Simulation summary

We ran rev-vdW-DF2 on AlF-covered W(110) (1.14 nm² cell) and found that its eΦ at an adsorbate coverage of 14.1 per nm² is 5.07 eV and its layer-averaged Bader charge of the adsorbates at a surface density of 14.1 nm⁻² is 0.68 e. We ran rev-vdW-DF2 on an adlayer of atomic I on Sc/Si-terminated ScSi(010) (axes c < a < b) (1.16 nm² cell) (remark: the program warned about an electronic state) and found that its eΦ at an adsorbate coverage of 3.4 per nm² is 4.75 eV, its layer-averaged Bader charge of the adsorbates at a surface density of 3.4 nm⁻² is -0.64 e, its eΦ at an adsorbate coverage of 4.3 per nm² is 5.00 eV, its layer-averaged Bader charge of the adsorbates at a surface density of 4.3 nm⁻² is -0.61 e, its eΦ at an adsorbate coverage of 5.2 per nm² is 5.20 eV and its layer-averaged Bader charge of the adsorbates at a surface density of 5.2 nm⁻² is -0.59 e. We ran r²SCAN+rVV10 on a clean molybdenum (110) surface (1.12 nm² cell) and found that its work function φ is 4.74 eV. When an adlayer of dmbd on Ru(10-15) (1.69 nm² cell, dmbd: 2,3-dimethylbutadiene) is calculated with rev-vdW-DF2, the eΦ at an adsorbate coverage of 0.6 per nm² is 4.46 eV, the layer-averaged Bader charge of the adsorbates at a surface density of 0.6 nm⁻² is -0.36 e, the eΦ at an adsorbate coverage of 1.2 per nm² is 4.11 eV, the layer-averaged Bader charge of the adsorbates at a surface density of 1.2 nm⁻² is -0.41 e, the eΦ at an adsorbate coverage of 1.8 per nm² is 3.95 eV and the layer-averaged Bader charge of the adsorbates at a surface density of 1.8 nm⁻² is -0.40 e. When an unsupported 1.68-nm-thick nanosheet with (10-10) faces, made of molybdenum monophosphide [P-6m2] (12 atomic layers, unlike faces with the top one P-terminated) is calculated with RPBE on rescaled r²SCAN geometries (remark: this method missed its lab check on elements' work functions), the average work function of the top and bottom surfaces is 4.63 eV. When Si* on Si-terminated Mo5Si3(110) (1.01 nm² cell) is calculated with rev-vdW-DF2 (remark: lies above a mixture of thinner and denser layers in rev-vdW-DF2), the eΦ at an adsorbate coverage of 9.9 per nm² is 4.85 eV and the layer-averaged Bader charge of the adsorbates at a surface density of 9.9 nm⁻² is -0.01 e. When a free-standing wire, 0.57 nm across and running along [110], of IrAl [Pm-3m] (8 atoms per repeat, as Al4Ir4) is calculated with RPBE on rescaled r²SCAN geometries (remark: this method missed its lab check on elements' work functions; counted from a Fermi level inside its gap), the electron work function is 4.48 eV. When a free-standing wire, 1.21 nm across and running along [2-1-10], of tungsten monocarbide [P-6m2] (32 atoms per repeat, as W16C16) is calculated with RPBE on rescaled r²SCAN geometries (remark: this method missed its lab check on elements' work functions), the electron work function is 4.55 eV. When an unsupported 2.32-nm-thick nanosheet with (100) faces, made of copper [Fm-3m] (13 atomic layers) is calculated with DFT-r2SCAN (remark: this method missed its lab check on elements' work functions), the electron work function is 4.53 eV. We ran PBEsol on rescaled r²SCAN geometries on a free-standing wire, 0.55 nm across and running along [110], of gold [Fm-3m] (4 atoms per repeat) (remark: this method missed its lab check on elements' work functions) and found that its electron work function is 5.31 eV. When an adlayer of OH on Co(0001) (0.85 nm² cell) is calculated with rev-vdW-DF2 (remark: at best metastable in rev-vdW-DF2), the eΦ at an adsorbate coverage of 11.8 per nm² is 4.32 eV, the layer-averaged Bader charge of the adsorbates at a surface density of 11.8 nm⁻² is -0.55 e, the eΦ at an adsorbate coverage of 14.1 per nm² is 4.50 eV and the layer-averaged Bader charge of the adsorbates at a surface density of 14.1 nm⁻² is -0.53 e. When an unsupported 1.84-nm-thick nanosheet with (110) faces, made of copper dialuminide [I4/mcm] (17 atomic layers, both faces Al-terminated and cut 1.35 Å above the next Al layer) is calculated with RPBE on rescaled r²SCAN geometries (remark: this method missed its lab check on elements' work functions), the electron work function is 4.32 eV. We ran PBEsol on rescaled r²SCAN geometries on an unsupported 0.68-nm-thick nanosheet with (110) faces, made of moly disilicide [I4/mmm] (3 atomic layers) (remark: this method missed its lab check on elements' work functions) and found that its electron work function is 4.25 eV. When H-covered CoAl(110) surface with Al/Co termination (atomic H adlayer) (0.91 nm² cell) is calculated with rev-vdW-DF2, the eΦ at an adsorbate coverage of 8.8 per nm² is 4.77 eV, the layer-averaged Bader charge of the adsorbates at a surface density of 8.8 nm⁻² is -0.42 e, the eΦ at an adsorbate coverage of 13.2 per nm² is 4.58 eV, the layer-averaged Bader charge of the adsorbates at a surface density of 13.2 nm⁻² is -0.43 e, the eΦ at an adsorbate coverage of 15.4 per nm² is 4.48 eV and the layer-averaged Bader charge of the adsorbates at a surface density of 15.4 nm⁻² is -0.42 e. We ran rev-vdW-DF2 on an overlayer of OH on Si-terminated C54-phase TiSi2(111) (1.36 nm² cell) (remark: the surface itself rearranges; at best metastable in rev-vdW-DF2; lies above a mixture of thinner and denser layers in rev-vdW-DF2; may be far too high, as forms that rebuild the surface were set aside) and found that its eΦ at an adsorbate coverage of 16.1 per nm² is 3.52 eV and its layer-averaged Bader charge of the adsorbates at a surface density of 16.1 nm⁻² is -0.81 e. When an adlayer of MoCp on Si-terminated Mo3Si(110) (2.03 nm² cell) is calculated with rev-vdW-DF2, the eΦ at an adsorbate coverage of 3.9 per nm² is 3.65 eV and the layer-averaged Bader charge of the adsorbates at a surface density of 3.9 nm⁻² is 0.10 e. When N-adsorbed Ir(111) (θ = 1.3 N/nm², initially adsorbate-free surface) (0.76 nm² cell) is calculated with rev-vdW-DF2//r²SCAN+rVV10 (remark: r2SCAN+rVV10 missed its lab check on level shifts), the E_vac − EF is 5.78 eV and the work function change relative to the unmodified surface is 0.02 eV. When pseudomorphic Ti/ML-MoS2, where ML denotes a single layer of MoS2 (2 monolayers) is calculated with r²SCAN+rVV10, the E_vac − EF is 3.95 eV, the shortest bond from the contact layer to a substrate S atom is 2.41 angstrom, the mean Bader charge per first-layer atom is 0.59 e, the abs(ms) per atom in the topmost layer, Hirshfeld partitioning is 1.27 μB and the top-layer d-band centroid relative to the Fermi energy is 1.09 eV. When the CN-covered Si-terminated HfSi(210) surface (cell axes b < c < a) (1.07 nm² cell) is calculated with rev-vdW-DF2 (remark: the surface itself rearranges; at best metastable in rev-vdW-DF2; may be far too high, as forms that rebuild the surface were set aside), the eΦ at an adsorbate coverage of 11.2 per nm² is 7.58 eV and the layer-averaged Bader charge of the adsorbates at a surface density of 11.2 nm⁻² is -1.02 e. When Al adatom layer on Al/Sc-terminated Al3Sc(111) (1.16 nm² cell) is calculated with rev-vdW-DF2 (remark: lies above a mixture of thinner and denser layers in rev-vdW-DF2), the eΦ at an adsorbate coverage of 8.6 per nm² is 4.12 eV, the layer-averaged Bader charge of the adsorbates at a surface density of 8.6 nm⁻² is -0.10 e, the eΦ at an adsorbate coverage of 10.3 per nm² is 4.22 eV, the layer-averaged Bader charge of the adsorbates at a surface density of 10.3 nm⁻² is -0.08 e, the eΦ at an adsorbate coverage of 12.1 per nm² is 4.29 eV and the layer-averaged Bader charge of the adsorbates at a surface density of 12.1 nm⁻² is -0.07 e. When adsorbed F atoms on the Si-terminated PtSi(011) facet (b < a < c setting) (1.58 nm² cell) is calculated with rev-vdW-DF2 (remark: the surface itself rearranges; lies above a mixture of thinner and denser layers in rev-vdW-DF2; may be far too high, as forms that rebuild the surface were set aside), the eΦ at an adsorbate coverage of 7.6 per nm² is 6.51 eV and the layer-averaged Bader charge of the adsorbates at a surface density of 7.6 nm⁻² is -0.84 e. We ran r²SCAN+rVV10 on pseudomorphic Ta on bare θ-TaN(0001), ending in Ta (2 monolayers) (remark: the slab's magnetism may be an artefact) and found that its E_vac − EF is 5.08 eV, its shortest bond from the contact layer to a substrate Ta atom is 2.85 angstrom, its mean Bader charge per first-layer atom is 0.13 e, its abs(ms) per atom in the topmost layer, Hirshfeld partitioning is 0.07 μB and its top-layer d-band centroid relative to the Fermi energy is 1.23 eV. When a free-standing wire, 1.25 nm across and running along [111], of platinum [Fm-3m] (55 atoms per repeat) is calculated with RPBE on rescaled PBEsol geometries (remark: this method missed its lab check on elements' work functions), the electron work function is 5.27 eV. We ran DFT-r2SCAN on an unsupported 3.07-nm-thick nanosheet with (111) faces, made of cobalt disilicide [Fm-3m] (30 atomic layers, both faces Si-terminated and cut 0.77 Å above the next Co layer, with 8.2 O atoms/nm² adsorbed in an ordered layer on the top face) (remark: this method missed its lab check on elements' work functions) and found that its average work function of the top and bottom surfaces is 6.18 eV.